Calculations on a surface Zr atom (bonded to 6 O; 0.9 Å below the adsorbate-free surface's top heavy atom) beside reacted EtOH (split into C2H5O (on Zr) and H (on O)) on clean (001)-oriented monoclinic ZrO2 surface (coverage 0.93 per nm²) with HSE06 ΔSCF on r2SCAN+rVV10 geometries (remark: its lab check passed, but had no case like this; the surface is metastable, as it has a lower form; its calibration, in a metal, may not carry over; other products may be lower; less sure for a transition metal in a compound) yield a Zr 3d5/2 binding energy (referenced to the vacuum level of the adsorbate-free surface, calibrated to one measured line) of 187.39 eV.